1. clean a-HfO₂, reaction Hf* + 4 Htfac(g) → Hf vacancy holding 4 H + Hf(tfac)4(g) (tfac = trifluoroacetylacetonate) at a top Hf atom (originally bonded to 5 O), lateral cell area of 1.19 nm²: ωB97M-V//r2SCAN+rVV10 (remark: r2SCAN+rVV10 missed its lab check on which materials etch; one patch of a glass that a learned potential made) overall energy of reaction per atom etched -4.47 eV
2. periodic bulk crystal of SnF₄ (I4/mmm), etch reaction SnF4(s) + 2 Hacac(g) → SnF2(acac)2(g) + 2 HF(g): HSE06-D3(BJ)//r2SCAN+rVV10 (remark: only r2SCAN+rVV10 has a lab check's verdict) overall energy of reaction per atom etched 0.81 eV
3. α-AlF₃(011̄2) with one extra AlF₃ formula unit, reaction Al* + 3 F* + 2 HCOOH(g) → AlF(HCOO)2(g) + 2 HF(g) at the added Al atom (originally bonded to 5 F), lateral cell area of 1.92 nm²: HSE06-D3(BJ)//r2SCAN+rVV10 (remark: r2SCAN+rVV10 missed its lab check on which materials etch) overall energy of reaction per atom etched 2.97 eV
4. bulk Rh (Fm-3m), etch reaction Rh(s) + 3 HCOOH(g) → Rh(HCOO)3(g) + 1.5 H2(g): r2SCAN+rVV10 overall energy of reaction per atom etched 2.11 eV
5. CuCl₂ (001), reaction Cu* + 2 Cl* + HBr(g) → Cu vacancy + CuClBr(g) + HCl(g) at a top Cu atom (originally bonded to 4 Cl), lateral cell area of 1.67 nm²: RPBE//r2SCAN+rVV10 (remark: r2SCAN+rVV10 missed its lab check on which materials etch; a lower magnetic state may exist; its electronic state is in doubt) overall energy of reaction per atom etched 1.03 eV
6. LaF₃ (0001), reaction La* + 3 F* + H2O(g) → La vacancy + LaF2(OH)(g) + HF(g) at a top La atom (originally bonded to 9 F), lateral cell area of 1.33 nm²: rev-vdW-DF2//r2SCAN+rVV10 (remark: r2SCAN+rVV10 missed its lab check on which materials etch) overall energy of reaction per atom etched 6.00 eV
7. fluorinated α-Al2O3(0001), with 10.2 F per nm², reaction Al* + 3 F* + 2 Ga(NMe2)3(g) → Al vacancy + AlF(NMe2)2(g) + 2 GaF(NMe2)2(g) at a top Al atom (originally bonded to 3 F and 3 O), in a rebuilt form of the surface, 1.37 nm² cell: rev-vdW-DF2//r2SCAN+rVV10 (remark: r2SCAN+rVV10 missed its lab check on which materials etch; the starting site has a lower form; the surface has many rebuilt forms, and lower ones may exist) overall energy of reaction per atom etched 4.55 eV
8. fluorinated wurtzite ZnO(10-10), with 11.9 F per nm², reaction Zn* + 2 F* + NMe3(g) → Zn vacancy + ZnF2(NMe3)(g) at a top Zn atom (originally bonded to 4 F and 1 O), 1.34 nm² cell: r2SCAN+rVV10 (remark: not checked against measurements; the surface is metastable, as it has a lower form) overall energy of reaction per atom etched 1.61 eV
9. F-covered monoclinic ZrO₂(1̄11), 18.0 F atoms/nm², reaction Zr* + 4 F* + 3 Ga(NMe2)3(g) → Zr vacancy + ZrF(NMe2)3(g) + 3 GaF(NMe2)2(g) at a top Zr atom (originally bonded to already come out onto the surface, 6.4 Å from its site, and has 6 F), rebuilt surface geometry, in-plane cell area 1.33 nm²: RPBE//r2SCAN+rVV10 (remark: r2SCAN+rVV10 missed its lab check on which materials etch; the surface has many rebuilt forms, and lower ones may exist; the surface is metastable, as it has a lower form) overall energy of reaction per atom etched 2.01 eV
10. HfF₄ (100), reaction Hf* + 4 F* + TMEDA(g) → Hf vacancy + HfF4(TMEDA)(g) (TMEDA = tetramethylethylenediamine) at a top Hf atom (originally bonded to 6 F), lateral cell area of 1.52 nm²: RPBE//r2SCAN+rVV10 (remark: not checked against measurements) overall energy of reaction per atom etched -0.19 eV
11. 5-fold site on the ScF₃(100) surface, reaction Sc* + 3 F* + 3 H(Me2amd)(g) → Sc vacancy + Sc(Me2amd)3(g) + 3 HF(g) (Me2amd = N,N'-dimethylacetamidinate) at a top Sc atom (originally bonded to 5 F), lateral cell area of 1.62 nm²: RPBE//r2SCAN+rVV10 (remark: r2SCAN+rVV10 missed its lab check on which materials etch; the vacancy's form may be peculiar to r2SCAN+rVV10) overall energy of reaction per atom etched 6.46 eV
12. bare β-Ga2O3(010), reaction Ga* + 3 HCl(g) + NH3(g) → Ga vacancy holding 3 H + GaCl3(NH3)(g) at a top Ga atom (originally bonded to 3 O), 1.37 nm² cell: ωB97M-V//r2SCAN+rVV10 (remark: not checked against measurements; the surface is metastable, as it has a lower form) overall energy of reaction per atom etched -5.29 eV
13. periodic bulk crystal of GaF₃ (R-3c), etch reaction GaF3(s) + 3 HNMe2(g) → Ga(NMe2)3(g) + 3 HF(g): HSE06-D3(BJ)//r2SCAN+rVV10 (remark: only r2SCAN+rVV10 has a lab check's verdict) overall energy of reaction per atom etched 3.89 eV
14. Ni(111) with a single adatom, reaction Ni* + 2 Hhfac(g) → Ni(hfac)2(g) + H2(g) at the added Ni atom (originally bonded to 3 Ni), lateral cell area of 1.30 nm²: rev-vdW-DF2//r2SCAN+rVV10 (remark: not checked against measurements; a structure isn't fully relaxed; another spin state is close in energy) overall energy of reaction per atom etched -0.79 eV
15. periodic bulk crystal of ZnCl₂ (Pna21), etch reaction ZnCl2(s) + 2 NMe3(g) → ZnCl2(NMe3)2(g): RPBE//r2SCAN+rVV10 (remark: only r2SCAN+rVV10 has a lab check's verdict) overall energy of reaction per atom etched -0.49 eV
16. amorphous AlOF, reaction Al* + 3 F* + 2 SiI4(g) → Al vacancy + AlFI2(g) + 2 SiFI3(g) at a top Al atom (originally bonded to 4 F and 2 O), in a rebuilt form of the surface, 1.39 nm² cell: rev-vdW-DF2//r2SCAN+rVV10 (remark: r2SCAN+rVV10 missed its lab check on which materials etch; one site of one small amorphous model) overall energy of reaction per atom etched 4.36 eV
17. bulk Cu (Fm-3m), etch reaction Cu(s) + 2 HCl(g) + TMEDA(g) → CuCl2(TMEDA)(g) + H2(g) (TMEDA = tetramethylethylenediamine): RPBE//r2SCAN+rVV10 (remark: only r2SCAN+rVV10 has a lab check's verdict) overall energy of reaction per atom etched 0.04 eV
18. periodic bulk crystal of MgF₂ (P42/mnm), etch reaction MgF2(s) + HBr(g) → MgFBr(g) + HF(g): ωB97M-V//r2SCAN+rVV10 (remark: only r2SCAN+rVV10 has a lab check's verdict) overall energy of reaction per atom etched 3.87 eV
19. periodic bulk crystal of NiCl₂ (R-3m), etch reaction NiCl2(s) + pyridine(g) → NiCl2(py)(g) (py = pyridine): r2SCAN+rVV10 overall energy of reaction per atom etched 1.14 eV
20. SrF₂ (111), reaction Sr* + 2 F* + C2H6(g) → Sr vacancy + SrF(C2H5)(g) + HF(g) at a top Sr atom (originally bonded to 7 F), lateral cell area of 1.29 nm²: r2SCAN+rVV10 (remark: this method missed its lab check on which materials etch) overall energy of reaction per atom etched 9.69 eV
21. F-covered monoclinic ZrO₂(1̄11), 18.0 F atoms/nm², reaction Zr* + 4 F* + HNMe2(g) → Zr vacancy + ZrF3(NMe2)(g) + HF(g) at a top Zr atom (originally bonded to already come out onto the surface, 6.4 Å from its site, and has 6 F), rebuilt surface geometry, in-plane cell area 1.33 nm²: r2SCAN+rVV10 (remark: this method missed its lab check on which materials etch; the surface has many rebuilt forms, and lower ones may exist; the surface is metastable, as it has a lower form) overall energy of reaction per atom etched 3.66 eV
22. MgCl₂ (101̄4), reaction Mg* + 2 Cl* + PEt3(g) → Mg vacancy + MgCl2(PEt3)(g) at a top Mg atom (originally bonded to 5 Cl), lateral cell area of 1.56 nm²: ωB97M-V//r2SCAN+rVV10 (remark: not checked against measurements) overall energy of reaction per atom etched 2.18 eV
23. Co(0001) with an adatom, reaction Co* + CO(g) → Co(CO)(g) at the added Co atom (originally bonded to 3 Co), 1.31 nm² cell: rev-vdW-DF2//r2SCAN+rVV10 (remark: not checked against measurements) overall energy of reaction per atom etched 1.97 eV
24. fluorinated bixbyite In2O3(111), with 3.4 F per nm², reaction In* + 3 F* + HCOOH(g) → In vacancy + InF2(HCOO)(g) + HF(g) at a top In atom (originally bonded to 3 O and 3 F), 1.78 nm² cell: RPBE//r2SCAN+rVV10 (remark: r2SCAN+rVV10 missed its lab check on which materials etch) overall energy of reaction per atom etched 3.45 eV
25. fluorinated rutile SnO2(110), with 9.3 F per nm², reaction Sn* + 4 F* + 2 Hhfac(g) → Sn vacancy + SnF2(hfac)2(g) + 2 HF(g) at a top Sn atom (originally bonded to 5 O and 1 F), 1.29 nm² cell: r2SCAN+rVV10 (remark: this method missed its lab check on which materials etch; sensitive to the slab's thickness) overall energy of reaction per atom etched 5.13 eV
26. LiF (100), reaction Li* + F* + CH4(g) → Li vacancy + Li(CH3)(g) + HF(g) at a top Li atom (originally bonded to 5 F), lateral cell area of 1.18 nm²: r2SCAN+rVV10 (remark: this method missed its lab check on which materials etch) overall energy of reaction per atom etched 6.83 eV
27. InF₃ (011̄2), reaction In* + 3 F* + 3 CH3OH(g) → In vacancy + In(OCH3)3(g) + 3 HF(g) at a top In atom (originally bonded to 6 F), lateral cell area of 1.17 nm²: HSE06-D3(BJ)//r2SCAN+rVV10 (remark: r2SCAN+rVV10 missed its lab check on which materials etch) overall energy of reaction per atom etched 5.86 eV
28. β-ZrF₄ (100) surface, reaction Zr* + 4 F* + 3 SiH4(g) → Zr vacancy + ZrH3F(g) + 3 SiH3F(g) at a top Zr atom (originally bonded to 6 F), lateral cell area of 1.54 nm²: RPBE//r2SCAN+rVV10 (remark: r2SCAN+rVV10 missed its lab check on which materials etch) overall energy of reaction per atom etched 4.41 eV
29. bulk MgO (Fm-3m), etch reaction MgO(s) + 2 CH3COOH(g) → Mg(CH3COO)2(g) + H2O(g): rev-vdW-DF2//r2SCAN+rVV10 (remark: only r2SCAN+rVV10 has a lab check's verdict) overall energy of reaction per atom etched 0.81 eV
30. β-ZrF₄ (1̄11) surface, reaction Zr* + 4 F* + HBr(g) → Zr vacancy + ZrF3Br(g) + HF(g) at a top Zr atom (originally bonded to 6 F), lateral cell area of 1.80 nm²: RPBE//r2SCAN+rVV10 (remark: r2SCAN+rVV10 missed its lab check on which materials etch) overall energy of reaction per atom etched 0.75 eV
31. CuI (110), reaction Cu* + I* + HNMe2(g) → Cu vacancy + Cu(NMe2)(g) + HI(g) at a top Cu atom (originally bonded to 3 I), lateral cell area of 1.52 nm²: RPBE//r2SCAN+rVV10 (remark: r2SCAN+rVV10 missed its lab check on which materials etch; includes a rearrangement of the surface; the vacancy's form may be peculiar to r2SCAN+rVV10) overall energy of reaction per atom etched 3.58 eV
32. periodic bulk crystal of LaCl₃ (P63/m), etch reaction LaCl3(s) + CO(g) → LaCl3(CO)(g): rev-vdW-DF2//r2SCAN+rVV10 (remark: only r2SCAN+rVV10 has a lab check's verdict) overall energy of reaction per atom etched 2.69 eV